Calculated properties

- α-cristobalite SiO2(101) with 4.9 single silanols per nm², Si atom (in C4H15HfN2O3Si; bonded to H, O and 2 N) of the adsorbed product of the step Hf-O-H* + SiH(NMe2)3 → Hf-O-SiH(NMe2)2* + HNMe2 (earlier: HfCl4 binds at O-H and loses Cl as HCl, then H2O replaces the grafted group's Cl with OH, releasing HCl (three times)), coverage 0.61 per nm²: r2SCAN ΔSCF on r2SCAN+rVV10 geometries (remark: not checked against measurements; the product may have lower forms) core-level Si 2p3/2 binding-energy shift (relative to Si bonded to H and 3 N in gaseous SiH(NMe2)3) 0.99 eV, initial-state part of the Si 2p3/2 shift (relative to Si bonded to H and 3 N in gaseous SiH(NMe2)3) 1.48 eV, final-state (screening) part of the Si 2p3/2 shift (relative to Si bonded to H and 3 N in gaseous SiH(NMe2)3) -0.49 eV